- GaAl4As3Sb2 in No. 119, (100) surface plane, 4.2 Å thick layer: r²SCAN calculated band gap 1.61 eV
- ZrSnPtS6 in No. 8, two-dimensional crystal, N = 2 layers: optB88-vdW electron effective mass 1.30 m_e
- YAg2Al2 in No. 129: PET-OMAD-S (machine-learned potential) lowest optical phonon at the zone centre (negative if imaginary) 66.38 cm⁻¹
- Sr2AuIn3 in No. 8, (010) surface plane, 4.9 Å thick layer: PBEsol+D3(BJ) calculated band gap 0.00 eV
- Cr2Hf2C3 in C2/m, (001) surface, 4.8 Å film: GGA-PBEsol density of states within about 0.2 eV of the Fermi level 0.749 states/eV per atom, spin polarisation near the Fermi level -7.35 %, largest spin moment on one atom 0.499 μB
- Pb4SnS2Se3 in No. 8: r²SCAN (remark: doubtful) hole mass (harmonic mean over directions) 0.118 m_e
- BaSr2PbO5 in No. 111: MS1 volume 19.8 Å³/atom
- SrAgCu, thin film exposing the (11-20) face, t ≈ 11 Å, outermost Ag atoms replaced with Pd: r²SCAN (remark: doubtful) density of states within about 0.2 eV of the Fermi level 0.329 states/eV per atom
- CuS in No. 216: HISS calculated band gap 0.00 eV
- Sr2ZrTiO6 in No. 87, point defect Ti(Sr) (q = 0), 30-atom cell, chemical potentials of the pure elements: SevenNet-l3i5 (machine-learned potential) formation energy 2.65 eV
- TmNi2P2 in I4/mmm, (100) surface, 3.8 Å film: r²SCAN density of states within about 0.2 eV of the Fermi level 0.951 states/eV per atom, spin polarisation near the Fermi level -54.20 %, largest spin moment on one atom 1.488 μB
- Pd2NiF8 in No. 12, (100) surface plane, 4.5 Å thick layer: GGA-PBEsol (remark: not the ground state; doubtful) magnetic moment 0.06 μB/atom